Computed values

c-Si, Bi_Si–N_i complex, charge +1, Cs symmetry, local vibrational mode: the highest of 3 by RPBE at r2SCAN's lattice => harmonic vibrational frequency (64-site supercell, single k-point) 940 1/cm